When the reaction Al(N(CH3)2)2* → Al(N(CH3)2)* + N(CH3)2* on Al/Cu-terminated η2-CuAl(001) (axes b < c < a) is calculated with RPBE//rev-vdW-DF2 (remark: the barrier may be too low, as DFT didn't follow the whole path), the activation barrier from the adsorbed reactant is 1.12 eV.
When HCHO(ads) → CH2(ads) + O(ads) on MeCp-covered Ir(111) (1.9 MeCp/nm²) (slab cell with a surface area of 1.61 nm²) is calculated with optB88-vdW//rev-vdW-DF2 (remark: the same calculation in rev-vdW-DF2 missed its lab check on clean surfaces' barriers), the activation barrier from the adsorbed reactant is 0.99 eV.
When Ru(acac)2(CO)2* -> Ru(acac)2(CO)* + CO* on Ru(0001), O precoverage 5.0 per nm² (1.59 nm² cell, acac: acetylacetonate) is calculated with r2SCAN+rVV10//rev-vdW-DF2 (remark: the same calculation in rev-vdW-DF2 missed its lab check on clean surfaces' barriers), the activation barrier from the adsorbed reactant is 0.38 eV and the energy of the transition state less that on the clean surface, both relative to the gas is 0.54 eV.
We ran optB88-vdW//rev-vdW-DF2 on the reaction AlH3(N(CH3)3)* → AlH2(N(CH3)3)* + H* on Al/Rh-terminated RhAl(110) precovered with 15.8 Rh per nm² (1.01 nm² cell) (remark: the same calculation in rev-vdW-DF2 missed its lab check on clean surfaces' barriers; an adsorbed state may be short-lived; it may split as it lands) and found that its activation barrier from the adsorbed reactant is 0.05 eV.